Calculated properties

[r2SCAN+rVV10 with HSE06 band edges] Mg3CdTe4 (space group P-43m), Sb on Cd's site, an ordered alloy, in the growth that favours it most, with chemical potentials relative to the elements of 0 eV for Sb and -0.81 eV for Cd (remark: not checked against measurements): defect formation energy E^f for a mid-gap Fermi level = 1.36 eV
[rev-vdW-DF2 with HSE06 band edges] antimonselite (antimony selenide), K at an interstitial site, chemical potentials referenced to the elemental phases (remark: a lower state may be missing; not converged with the cell's size; not checked against measurements): defect formation energy E^f for a mid-gap Fermi level = -0.91 eV, thermodynamically stable charge state at EF = E_VBM + Eg/2 = 1 e
[rev-vdW-DF2 with HSE06 band edges] rhombohedral Bi2Se3 (space group R-3m), Cu on Bi's site, with the pure elements as reservoirs (remark: not checked against measurements): defect formation energy E^f for a mid-gap Fermi level = 1.51 eV, thermodynamically stable charge state at EF = E_VBM + Eg/2 = -2 e
[HSE06] WO3 (space group P21/c), N on O's site, on the 4e site with 2 W neighbours at a mean 1.97 Å, with the pure elements as reservoirs (remark: not checked against measurements): defect formation energy E^f for a mid-gap Fermi level = 2.74 eV, thermodynamically stable charge state at EF = E_VBM + Eg/2 = 5 e, defect formation energy at the valence band maximum (q = +6) = -5.51 eV, defect formation energy at the valence band maximum (q = +5) = -5.17 eV, defect formation energy at the valence band maximum (q = -1) = 6.42 eV
[HSE06] rhombohedral LaAlO3 (space group R-3c), Li on Al's site, with the pure elements as reservoirs (remark: not checked against measurements): defect formation energy E^f for a mid-gap Fermi level = 3.82 eV, thermodynamically stable charge state at EF = E_VBM + Eg/2 = -2 e, defect formation energy at the valence band maximum (q = +2) = 6.88 eV, defect formation energy at the valence band maximum (q = 0) = 7.80 eV, defect formation energy at the valence band maximum (q = -2) = 9.30 eV
[HSE06] Ga₇AlAs₈ (space group F4̄3m, No. 216), As-site Bi, ordered alloy, 16e site, 4 Ga neighbours at a mean 2.46 Å, pure elements as reservoirs (remark: not checked against measurements): defect formation energy E^f for a mid-gap Fermi level = 1.33 eV, thermodynamically stable charge state at EF = E_VBM + Eg/2 = 0.00 e, defect formation energy at the valence band maximum (q = 0) = 1.33 eV
[rev-vdW-DF2 with HSE06 band edges] InAl₃As₄ (space group P4̄3m, No. 215), Al-site Nb, ordered compound, μi set to the pure elements (remark: not checked against measurements): defect formation energy E^f for a mid-gap Fermi level = 2.54 eV, thermodynamically stable charge state at EF = E_VBM + Eg/2 = 0.00 e
[rev-vdW-DF2 with HSE06 band edges] cristobalite-like germanium diselenide (space group I4̄2d, No. 122), Se-site Te, chemical potentials referenced to the elemental phases (remark: not checked against measurements): defect formation energy E^f for a mid-gap Fermi level = 0.47 eV, thermodynamically stable charge state at EF = E_VBM + Eg/2 = 0.00 e
[rev-vdW-DF2 with HSE06 band edges] Al₂SbAs (space group P4̄m2, No. 115), Ni at an interstitial site, ordered compound, μi set to the pure elements (remark: a lower state may be missing; not checked against measurements): defect formation energy E^f for a mid-gap Fermi level = 1.08 eV, thermodynamically stable charge state at EF = E_VBM + Eg/2 = 0.00 e
[rev-vdW-DF2 with HSE06 band edges] Al₇BN₈ (space group Cm, No. 8), B-site Cr, ordered compound, μi set to the pure elements (remark: not checked against measurements): defect formation energy E^f for a mid-gap Fermi level = 0.90 eV, thermodynamically stable charge state at EF = E_VBM + Eg/2 = 1 e
[HSE06] ferroelectric lithium niobate, Li-site P, chemical potentials referenced to the elemental phases (remark: not checked against measurements): defect formation energy E^f for a mid-gap Fermi level = -0.67 eV
[r2SCAN with HSE06 band edges] InAl₃P₄ (space group P4̄3m, No. 215), In-site Sn, ordered compound, μi set to the pure elements (remark: not checked against measurements): defect formation energy E^f for a mid-gap Fermi level = 0.61 eV, thermodynamically stable charge state at EF = E_VBM + Eg/2 = 1 e